Calculated properties

the gas-phase reaction SiCl3(NH2) → SiCl3 + NH2 was studied in a collision-limit estimate on PBE0-D3(BJ) (remark: not checked against measurements), where its upper-bound log10 k(p→∞) at 200 °C, with k in s⁻¹ equals -30.3, its upper-bound log10 k(p→∞) at 300 °C, with k in s⁻¹ equals -21.9 and its upper-bound log10 k(p→∞) at 400 °C, with k in s⁻¹ equals -16.0.
the gas-phase reaction AlMe3(NH2Me) → AlMe3 + MeNH2 was studied in a collision-limit estimate on ωB97M(2)//PBE0-D3(BJ) (remark: not checked against measurements), where its upper-bound log10 k(p→∞) at 200 °C, with k in s⁻¹ equals 6.2, its upper-bound log10 k(p→∞) at 300 °C, with k in s⁻¹ equals 8.2 and its upper-bound log10 k(p→∞) at 400 °C, with k in s⁻¹ equals 9.6.
Within a collision-limit estimate on r²SCAN-D4//PBE0-D3(BJ), the gas-phase reaction ZrF4(SMe2) → ZrF4 + Me2S (remark: not checked against measurements) is found to have an upper-bound log10 k(p→∞) at 200 °C, with k in s⁻¹ of 9.6, an upper-bound log10 k(p→∞) at 300 °C, with k in s⁻¹ of 11.0 and an upper-bound log10 k(p→∞) at 400 °C, with k in s⁻¹ of 11.9.
the gas-phase reaction W(CO)5(PF3) → W(CO)5 + PF3 was studied in a collision-limit estimate on ωB97M(2)//PBE0-D3(BJ) (remark: not checked against measurements), where its upper-bound log10 k(p→∞) at 200 °C, with k in s⁻¹ equals -3.3, its upper-bound log10 k(p→∞) at 300 °C, with k in s⁻¹ equals 0.4 and its upper-bound log10 k(p→∞) at 400 °C, with k in s⁻¹ equals 3.0.
the gas-phase reaction Hf(MeCp)(NH2)3 → Hf(MeCp)(NH2)2 + NH2 was studied in a collision-limit estimate on PBE0-D3(BJ) (remark: not checked against measurements), where its upper-bound log10 k(p→∞) at 200 °C, with k in s⁻¹ equals -26.3, its upper-bound log10 k(p→∞) at 300 °C, with k in s⁻¹ equals -18.5 and its upper-bound log10 k(p→∞) at 400 °C, with k in s⁻¹ equals -13.0.
the gas-phase reaction AlBr3(thf) → AlBr3 + THF (thf: tetrahydrofuran) was studied in a collision-limit estimate on PBE0-D3(BJ) (remark: not checked against measurements), where its upper-bound log10 k(p→∞) at 200 °C, with k in s⁻¹ equals 2.6, its upper-bound log10 k(p→∞) at 300 °C, with k in s⁻¹ equals 5.4 and its upper-bound log10 k(p→∞) at 400 °C, with k in s⁻¹ equals 7.4.
the gas-phase reaction Li(OEt) → Li + OEt was studied in a collision-limit estimate on PBE0-D3(BJ) (remark: not checked against measurements), where its upper-bound log10 k(p→∞) at 200 °C, with k in s⁻¹ equals -21.4, its upper-bound log10 k(p→∞) at 300 °C, with k in s⁻¹ equals -14.7 and its upper-bound log10 k(p→∞) at 400 °C, with k in s⁻¹ equals -10.0.
the gas-phase reaction SiMe2(OMe)2 → SiMe(OMe)2 + Me was studied in a collision-limit estimate on CCSD(T)//PBE0-D3(BJ) (remark: not checked against measurements), where its upper-bound log10 k(p→∞) at 200 °C, with k in s⁻¹ equals -25.2, its upper-bound log10 k(p→∞) at 300 °C, with k in s⁻¹ equals -17.6 and its upper-bound log10 k(p→∞) at 400 °C, with k in s⁻¹ equals -12.2.
the gas-phase reaction [MoOF4]2 → 2 MoOF4 was studied in a collision-limit estimate on CCSD(T)//PBE0-D3(BJ) (remark: not checked against measurements), where its upper-bound log10 k(p→∞) at 200 °C, with k in s⁻¹ equals 10.7, its upper-bound log10 k(p→∞) at 300 °C, with k in s⁻¹ equals 12.0 and its upper-bound log10 k(p→∞) at 400 °C, with k in s⁻¹ equals 12.9.
Within a collision-limit estimate on CCSD(T)//PBE0-D3(BJ), the gas-phase reaction InBr2 → InBr + Br (remark: not checked against measurements) is found to have an upper-bound log10 k(p→∞) at 200 °C, with k in s⁻¹ of 1.0, an upper-bound log10 k(p→∞) at 300 °C, with k in s⁻¹ of 3.4 and an upper-bound log10 k(p→∞) at 400 °C, with k in s⁻¹ of 5.2.
the gas-phase reaction Co(CO)2(NO)(CNMe) → Co(CO)2(NO) + CNMe (CNMe: methyl isocyanide) was studied in a collision-limit estimate on ωB97M(2)//PBE0-D3(BJ) (remark: not checked against measurements; the functionals disagree widely; far from the other functionals), where its upper-bound log10 k(p→∞) at 200 °C, with k in s⁻¹ equals -11.0, its upper-bound log10 k(p→∞) at 300 °C, with k in s⁻¹ equals -5.9 and its upper-bound log10 k(p→∞) at 400 °C, with k in s⁻¹ equals -2.3.
the gas-phase reaction PEt3 → PEt2 + Et was studied in a collision-limit estimate on r²SCAN-D4//PBE0-D3(BJ) (remark: not checked against measurements), where its upper-bound log10 k(p→∞) at 200 °C, with k in s⁻¹ equals -9.0, its upper-bound log10 k(p→∞) at 300 °C, with k in s⁻¹ equals -3.9 and its upper-bound log10 k(p→∞) at 400 °C, with k in s⁻¹ equals -0.3.
Within a collision-limit estimate on PBE0-D3(BJ), the gas-phase reaction Hf(SiH3)(NMe2)3 → Hf(SiH3)(NMe2)2 + NMe2 (remark: not checked against measurements) is found to have an upper-bound log10 k(p→∞) at 200 °C, with k in s⁻¹ of -23.6, an upper-bound log10 k(p→∞) at 300 °C, with k in s⁻¹ of -15.9 and an upper-bound log10 k(p→∞) at 400 °C, with k in s⁻¹ of -10.5.
the gas-phase reaction Ir(thd)(C2H4)2 → Ir(thd)(C2H4) + C2H4 (thd: 2,2,6,6-tetramethyl-3,5-heptanedionato) was studied in a collision-limit estimate on PBE0-D3(BJ) (remark: not checked against measurements), where its upper-bound log10 k(p→∞) at 200 °C, with k in s⁻¹ equals -6.7, its upper-bound log10 k(p→∞) at 300 °C, with k in s⁻¹ equals -2.2 and its upper-bound log10 k(p→∞) at 400 °C, with k in s⁻¹ equals 1.0.
Within a collision-limit estimate on ωB97M-V//PBE0-D3(BJ), the gas-phase reaction Ge(CF3)4 → Ge(CF3)3 + CF3 (remark: not checked against measurements) is found to have an upper-bound log10 k(p→∞) at 200 °C, with k in s⁻¹ of -13.3, an upper-bound log10 k(p→∞) at 300 °C, with k in s⁻¹ of -7.4 and an upper-bound log10 k(p→∞) at 400 °C, with k in s⁻¹ of -3.3.
the gas-phase reaction Cr(vtms)(CO)5 → Cr(CO)5 + SiMe3(vinyl) (vtms: vinyltrimethylsilane) was studied in a collision-limit estimate on CCSD(T)//PBE0-D3(BJ) (remark: not checked against measurements; the program warned about an electronic state), where its upper-bound log10 k(p→∞) at 200 °C, with k in s⁻¹ equals 5.4, its upper-bound log10 k(p→∞) at 300 °C, with k in s⁻¹ equals 7.9 and its upper-bound log10 k(p→∞) at 400 °C, with k in s⁻¹ equals 9.7.
the gas-phase reaction Al(iBu)Cl2 → AlCl2 + iBu was studied in a collision-limit estimate on CCSD(T)//PBE0-D3(BJ) (remark: not checked against measurements), where its upper-bound log10 k(p→∞) at 200 °C, with k in s⁻¹ equals -17.5, its upper-bound log10 k(p→∞) at 300 °C, with k in s⁻¹ equals -11.0 and its upper-bound log10 k(p→∞) at 400 °C, with k in s⁻¹ equals -6.4.
the gas-phase reaction GeMe3(CF3) → GeMe3 + CF3 was studied in a collision-limit estimate on CCSD(T)//PBE0-D3(BJ) (remark: not checked against measurements), where its upper-bound log10 k(p→∞) at 200 °C, with k in s⁻¹ equals -19.1, its upper-bound log10 k(p→∞) at 300 °C, with k in s⁻¹ equals -12.4 and its upper-bound log10 k(p→∞) at 400 °C, with k in s⁻¹ equals -7.7.
Within a collision-limit estimate on r²SCAN-D4//PBE0-D3(BJ), the gas-phase reaction RuCpMe(CO)2 → RuCp(CO)2 + Me (remark: not checked against measurements) is found to have an upper-bound log10 k(p→∞) at 200 °C, with k in s⁻¹ of -5.2, an upper-bound log10 k(p→∞) at 300 °C, with k in s⁻¹ of -1.0 and an upper-bound log10 k(p→∞) at 400 °C, with k in s⁻¹ of 1.9.
the gas-phase reaction PbEt4 → PbEt3 + Et was studied in a collision-limit estimate on CCSD(T)//PBE0-D3(BJ) (remark: not checked against measurements), where its upper-bound log10 k(p→∞) at 200 °C, with k in s⁻¹ equals -4.9, its upper-bound log10 k(p→∞) at 300 °C, with k in s⁻¹ equals -0.6 and its upper-bound log10 k(p→∞) at 400 °C, with k in s⁻¹ equals 2.4.
the gas-phase reaction ZnH(tBu) → ZnH + tBu was studied in a collision-limit estimate on CCSD(T)//PBE0-D3(BJ) (remark: not checked against measurements), where its upper-bound log10 k(p→∞) at 200 °C, with k in s⁻¹ equals -11.2, its upper-bound log10 k(p→∞) at 300 °C, with k in s⁻¹ equals -6.0 and its upper-bound log10 k(p→∞) at 400 °C, with k in s⁻¹ equals -2.4.
Within a collision-limit estimate on ωB97M-V//PBE0-D3(BJ), the gas-phase reaction Mo(CO)5(OH2) → Mo(CO)4(OH2) + CO (remark: not checked against measurements) is found to have an upper-bound log10 k(p→∞) at 200 °C, with k in s⁻¹ of 2.9, an upper-bound log10 k(p→∞) at 300 °C, with k in s⁻¹ of 5.5 and an upper-bound log10 k(p→∞) at 400 °C, with k in s⁻¹ of 7.2.
Within a collision-limit estimate on PBE0-D3(BJ), the gas-phase reaction Mo(PhEt)(CO)3 → Mo(PhEt)(CO)2 + CO (PhEt: ethylbenzene) (remark: not checked against measurements) is found to have an upper-bound log10 k(p→∞) at 200 °C, with k in s⁻¹ of -7.6, an upper-bound log10 k(p→∞) at 300 °C, with k in s⁻¹ of -3.1 and an upper-bound log10 k(p→∞) at 400 °C, with k in s⁻¹ of 0.1.
the gas-phase reaction PMe2(SMe) → PMe2 + SMe was studied in a collision-limit estimate on ωB97M(2)//PBE0-D3(BJ) (remark: not checked against measurements), where its upper-bound log10 k(p→∞) at 200 °C, with k in s⁻¹ equals -12.7, its upper-bound log10 k(p→∞) at 300 °C, with k in s⁻¹ equals -7.2 and its upper-bound log10 k(p→∞) at 400 °C, with k in s⁻¹ equals -3.4.